Calculated properties

compound	space group	method	ab-plane ρ × λ [10⁻¹⁶ Ω m²]	ρ0 × λ (∥ c) [10⁻¹⁶ Ω m²]
MgTiIrPt	I-4m2	r2SCAN	134.1	5.588